Calculated properties

PET-OMat-S (machine-learned potential) run on Al3AsP2S3Zn3 (Cm, no. 8) finished: formation energy = -0.70 eV/atom
PBEsol run on MoSiV2 (Ama2, no. 40) finished: formation energy = -0.54 eV/atom
r2SCAN run on Pb6S2SeTe3 (C2/m) finished: formation energy = -0.58 eV/atom
r2SCAN run on Ti6Ir7Al16 (Fm-3m) finished: formation energy = -0.86 eV/atom
BLYP run on Au2SbSr2 (Immm, no. 71) finished: formation energy = -0.92 eV/atom
r2SCAN+D3(BJ) run on AlIn3Se4 (Cm, no. 8) finished: formation energy = -0.70 eV/atom
r2SCAN run on BaGe2Rh2 (I4/mmm, no. 139) finished: formation energy = -0.82 eV/atom
revTPSS run on Al2CuIr2NiZr2 (P-4m2, no. 115) (remark: doubtful: it includes the strain energy of another functional's geometry) finished: formation energy = -0.67 eV/atom
r2SCAN+D3(BJ) run on HfNbS8Zr2 (C2/m, no. 12), free-standing 2D crystal, 1-layer finished: formation energy = -1.60 eV/atom
PET-OMat-S (machine-learned potential) run on Al4Co5Ga (P4/mmm, no. 123) finished: formation energy = -0.54 eV/atom
PET-OMat-S (machine-learned potential) run on Co2Ir3NiY6Zn3 (Imm2, no. 44) finished: formation energy = -0.59 eV/atom
LDA run on Ba3O9Ru2Zr (P63/mmc, no. 194) (remark: doubtful: it includes the strain energy of another functional's geometry) finished: formation energy = -2.74 eV/atom